Q: What does r2SCAN+rVV10 give for initially bare Ir(100), after adsorbing 0.9 O per nm² (1.18 nm² cell) (remark: from a provisional projection)?
A: The mean ICOHP of the intact Ir–Ir back bonds before modification, for surface Ir bonded to 1 O of the added atoms is -1.62 eV and the post-modification mean ICOHP of surviving Ir-Ir back bonds at surface Ir bonded to 1 added O is -1.39 eV.